Within revTPSS, γ-CuBr (F-43m) is found to have a conduction-band effective mass of 0.15 m_0. When it is measured, the electron mass is 0.28 m_e (from emission band temperature shift, exciton-electron collision emission).